Q: What does transition-state theory on rev-vdW-DF2//r²SCAN+rVV10 give for the reaction O-H* + Hf(MeCp)2Me(OMe) → O-Hf(MeCp)2Me* + MeOH (Hf(MeCp)2Me(OMe) = methoxo(methyl)bis(methylcyclopentadienyl)hafnium) at a full inhibitor layer of (dimethylamino)trimethylsilane (bound by SiMe3(NMe2) + H* → SiC3H9* + C2H7N; 2.8 per nm²) on amorphous SiO2 with 4.1 OH per nm² (1.45 nm² cell, gas at 10 Pa) (remark: not checked against measurements; a higher saddle may lie on the way; a spectator ligand has slipped on or left its metal; one patch of a glass that a learned potential made; the slab has a lower form; with estimated vibrations)?
A: The log10(r_net / s⁻¹) per site at 150 °C, competing reactions neglected is -37.3, the log10(r_net / s⁻¹) per site at 250 °C, competing reactions neglected is -31.1 and the log10(r_net / s⁻¹) per site at 350 °C, competing reactions neglected is -26.9.